First-principles data

NiNb₂S₆ in C2/m, #12 was studied in r2SCAN+rVV10, where its ε′(633 nm) equals 12 and its imaginary part of the relative permittivity at 633 nm equals 7.5. ordered Hg₀.₈Zn₀.₂Te in R3m, #160 was studied in r2SCAN+rVV10, where its ε′(633 nm) equals 14 and its imaginary part of the relative permittivity at 633 nm equals 10. AgPd₈Ca₃ in R3m, #160 was studied in r2SCAN, where its ε′(633 nm) equals -7.9 and its imaginary part of the relative permittivity at 633 nm equals 16. Within r2SCAN, Pd₄Mg₄Sc₃ in Immm, #71 is found to have an ε′(633 nm) of -10 and an imaginary part of the relative permittivity at 633 nm of 10. Within r2SCAN, NiNbZrP in P2₁/m, #11 is found to have an ε′(633 nm) of 5.8 and an imaginary part of the relative permittivity at 633 nm of 17. SnAu₂Ag₉ in P4/mmm, #123 was studied in r2SCAN, where its ε′(633 nm) equals -20 and its imaginary part of the relative permittivity at 633 nm equals 7.7. Within r2SCAN, Au10Zn2Bi in Fmmm is found to have an ε′(633 nm) of -8.8 and an imaginary part of the relative permittivity at 633 nm of 15. Within r2SCAN, InPtPdY in P6̄m2, #187 is found to have an ε′(633 nm) of -4.0 and an imaginary part of the relative permittivity at 633 nm of 9.2. Ga₄Mg₄Sr₃ in Immm, #71 was studied in r2SCAN, where its ε′(633 nm) equals 6.5 and its imaginary part of the relative permittivity at 633 nm equals 27. CuY₂Ge₃ in Fmmm, #69 was studied in r2SCAN, where its ε′(633 nm) equals 4.5 and its imaginary part of the relative permittivity at 633 nm equals 28. Within r2SCAN, InGa2Sn in P4/mmm is found to have an ε′(633 nm) of -45 and an imaginary part of the relative permittivity at 633 nm of 21. BiNiSr₂N in P4/mmm, #123 was studied in r2SCAN, where its ε′(633 nm) equals 4.8 and its imaginary part of the relative permittivity at 633 nm equals 4.3. Within r2SCAN, In₄Mg₄Sr₃ in Immm, #71 is found to have an ε′(633 nm) of 1.4 and an imaginary part of the relative permittivity at 633 nm of 29. Within r2SCAN, BiZnF6 in R-3 is found to have an ε′(633 nm) of 4.6 and an imaginary part of the relative permittivity at 633 nm of 1.4. Cd₄Ag₂Na in I4/mmm, #139 was studied in r2SCAN, where its ε′(633 nm) equals -19 and its imaginary part of the relative permittivity at 633 nm equals 12. Within r2SCAN, SrCu2BS4 in I-42m is found to have an ε′(633 nm) of 3.6 and an imaginary part of the relative permittivity at 633 nm of 1.7. Within r2SCAN, Zn₂Ir₄HfMg in P4/mmm, #123 is found to have an ε′(633 nm) of 6.0 and an imaginary part of the relative permittivity at 633 nm of 18. Within r2SCAN, GaIn₃Pt in C2/m, #12 is found to have an ε′(633 nm) of -16 and an imaginary part of the relative permittivity at 633 nm of 27. Within r2SCAN, Pt₂Zr in Pnma, #62 is found to have an ε′(633 nm) of 5.0 and an imaginary part of the relative permittivity at 633 nm of 25. TaTi₂S₆ in P3̄1m, #162 was studied in r2SCAN+rVV10, where its ε′(633 nm) equals 6.5 and its imaginary part of the relative permittivity at 633 nm equals 12. Within r2SCAN, Al₂Pd₆Ti in C2/m, #12 is found to have an ε′(633 nm) of -5.5 and an imaginary part of the relative permittivity at 633 nm of 27. Au₃Ca₂P in Pmm2, #25 was studied in r2SCAN, where its ε′(633 nm) equals 0.06 and its imaginary part of the relative permittivity at 633 nm equals 6.5. SnSc₄Te₃ in I4/mmm, #139 was studied in r2SCAN+rVV10, where its ε′(633 nm) equals 5.0 and its imaginary part of the relative permittivity at 633 nm equals 11. Ag₂Br₄Cl in C2/m, #12 was studied in r2SCAN+rVV10, where its ε′(633 nm) equals 6.0 and its imaginary part of the relative permittivity at 633 nm equals 5.0.